First-principles data

With AK13, we obtain for Mg2PbZnTe4 (Pm) (in the unit cell of Mg2HgZnTe4) a mean electron mass of 0.33 m_e.
Calculations on C2H5N3O3 (Cc) (at 2 GPa) with HSE06+D3(BJ) yield a mean electron mass of 2.05 m_e.
With PBEsol, we obtain for ordered PbSe0.8Te0.2 (I4/m) a mean electron mass of 0.12 m_e.
Calculations on ordered Cs1.5Rb0.25K0.25AgP (Cm) with HSE06 (remark: doubtful) yield a mean electron mass of 0.45 m_e.
With LDA, we obtain for MgAg2SiTe4 (I-42m) (uniaxially strained by -1.5% along [110], zero transverse strain) a mean electron mass of 0.09 m_e.
Calculations on CaSiF6 (R-3) with LDA yield a mean electron mass of 0.55 m_e.
With r²SCAN, we obtain for ordered KPbAs0.5Sb0.25P0.25 (Cm) a mean electron mass of 0.30 m_e.
With r²SCAN+D3(BJ), we obtain for CBrN (R3m) (remark: doubtful) a mean electron mass of 1.18 m_e.
Calculations on Ba5Bi2OSe (P4/mmm) with PBEsol yield a mean electron mass of 0.16 m_e.
With PBEsol, we obtain for Cu2TiSe2Te (Imm2) (+1.5% isotropic strain within the (001) plane) (remark: doubtful: the gap is so narrow that the bands may be inverted) a mean electron mass of 2.57 m_e.
Calculations on InSbS3 (P3m1) (in the unit cell of InSbSe3) with LDA yield a mean electron mass of 0.30 m_e.
With r²SCAN, we obtain for Mg4ZnCdO6 (C2) (uniaxially strained by +2% along [010], zero transverse strain) a mean electron mass of 0.30 m_e.
With HSE06, we obtain for B2PAs (I-42d) ([001] axis strained uniaxially by +0.8%) a mean electron mass of 0.29 m_e.
With PBEsol, we obtain for ordered CuI0.75Cl0.25 (P-43m) (under biaxial strain of -1.5% in the (001) plane, other dimensions fixed) a mean electron mass of 0.17 m_e.
With r²SCAN+rVV10, we obtain for Lu2S3 (R-3m) (-1% isotropic strain within the (0001) plane) a mean electron mass of 0.58 m_e.
With PBEsol, we obtain for Ca3SeO6 (R-3) a mean electron mass of 0.67 m_e.